Simulation summary

Calculations on GaZnLi<sub>3</sub> (No. 11) with r²SCAN yield an unscreened plasma energy of the conduction electrons of 5.44 eV, a lowest unscreened intraband plasma energy over electric-field directions of 3.92 eV, a lowest plasmon energy ħω_pl of 12.06 eV, a −ε<sub>1</sub>/ε<sub>2</sub> at 633 nm of 0.18, a solar energy absorption of an opaque layer of 40 % and a visible light transmittance of a 10 nm film of 37 %.

Calculations on Ir<sub>4</sub>CoY<sub>2</sub>P<sub>3</sub> (No. 115) with r²SCAN yield a net spin moment of 0.0 μ_B/atom.

With HSE, we obtain for ReH<sub>7</sub>C<sub>2</sub>O<sub>5</sub> (No. 2) a calculated electronic band gap of 4.8 eV.

Calculations on VKP<sub>2</sub>S<sub>7</sub> (No. 5) with r²SCAN yield a nearest-neighbour bond length d(P–S) of 2.01 Å, a nearest-neighbour bond length d(V–S) of 2.42 Å and a nearest-neighbour bond length d(K–S) of 3.42 Å.